Q: What does HSE06@PBE give for ZnPb3O4 (zinc lead oxide) [P4mm, tetragonal] (under uniaxial strain of +1% in the [100] direction)?
A: The theoretical energy band gap is 2.3 eV.

Task: estimate the DFT-PBE result for MgZr11Si8 (magnesium zirconium silicide) [P4/m, tetragonal] (with the lattice vectors of MgTi11Si8).
Answer: theoretical energy band gap 0.0 eV

Task: estimate the HSE06@PBE result for GeSi3O8 [P3, trigonal].
Answer: theoretical energy band gap 6.6 eV

Q: What does DFT-r2SCAN give for Ca3GeS [Pm-3m, cubic]?
A: The theoretical energy band gap is 0.3 eV.

Q: What does GW (G₀W₀@PBE) give for antifluorite rubidium selenide [Fm-3m, cubic] ((110) in-plane biaxial strain of +0.8%)?
A: The theoretical energy band gap is 3.2 eV.

Q: What does DFT-r2SCAN give for a 2D sheet of PtZrSe3Te?
A: The theoretical energy band gap is 0.0 eV.

Task: estimate the DFT-PBEsol result for PtNiGe (platinum nickel germanide) [Pm, monoclinic] (under uniaxial strain of +2% in the [001] direction).
Answer: theoretical energy band gap 0.0 eV

Q: What does HSE06@PBE give for GeSi3 [R3m, rhombohedral]?
A: The theoretical energy band gap is 1.1 eV.

Task: estimate the r²SCAN+D3(BJ) result for Sb2STe2 [Cm, monoclinic].
Answer: theoretical energy band gap 0.3 eV

Q: What does DFT-r2SCAN give for zinc-blende cadmium telluride?
A: The theoretical energy band gap is 1.2 eV.
In the lab, it shows a band gap of 1.45 eV (298 K).

Q: What does DFT (LDA) give for ZnSCl [P2_1/m, monoclinic]?
A: The theoretical energy band gap is 0.0 eV.

Task: estimate the HSE06@PBE result for PbSnO2 (lead tin oxide) [P4mm, tetragonal] (under uniaxial strain of -1% in the [001] direction).
Answer: theoretical energy band gap 1.1 eV